Calculated properties

Compound & Symmetry & Case & Theory & Remark & Result \\
\hline
C6 Nb1 Si3 Ta2 & P3m1 & neutral Si_C (site 1 of 6), 36-atom cell, from the pure elements & DFT-r2SCAN & - & ΔEf 2.54 eV \\
Cs2 F2 I4 Ru1 & I4/mmm & - & DFT-HSE06 & - & atomic volume 41.4 Å3/atom \\
Ga1 O3 Si1(112̄0) & P3̄1m & 4.7 Å film & HSEsol & doubtful: the cells may differ in a second way, such as a distortion that only some of them made, so their differences needn't come from the stated change & calculated E_gap 4.75 eV \\
Ba4Ag3Cu & Pmm2 & neutral Ba vacancy (next to 3 Ag and 4 Cu), 32-atom cell, from the pure elements & PET-MAD-S 1.6 (machine-learned potential) & - & ΔEf 1.67 eV \\
Y2Te3 & Fddd & (001) surface, 12.9 Å film & DFT-HSE06 & - & average nearest-neighbour interatomic distance 2.994 Å; distance between the top and bottom atomic planes of the slab 11.01 Å; min. internuclear distance 2.938 Å \\
C7 Ge1 Si8 & Pmm2 & N_C (site 2 of 5), 1 in 14 & DFT-r2SCAN & - & substitution energy 0.05 eV \\
Ca1 La5 & P4/mmm & - & DFT-r2SCAN & - & unit cell dimension a 3.746 Å; unit cell dimension c 16.30 Å \\
MoIr & P4/mmm & (110) surface, 7.7 Å film & SCAN+rVV10 & - & specific surface energy 3.84 J m⁻² \\
As3 Ga2 In4 Sb3 & P1 & neutral Ga_Sb (next to 1 Ga and 3 In), 36-atom cell, from the pure elements & DFT-r2SCAN & doubtful & ΔEf 1.32 eV \\
Mg2 Sr3(101) & P4/mmm & 12.3 Å film & BLYP & doubtful: it includes the strain energy of another functional's geometry & specific surface energy 0.33 J m⁻² \\
Ca1 Cu7 O12 & Im3̄ & neutral Nᵢ, 40-atom cell & DFT-r2SCAN & - & density of electronic states g(E) within roughly 0.4 eV on either side of the Fermi level 0.383 states/eV per atom \\
Ca1 Pt3 Sc2 & P4/mmm & Co_Pt (14-fold site), 1 in 12 & PET-OMat-S (machine-learned potential) & - & substitution energy 1.85 eV \\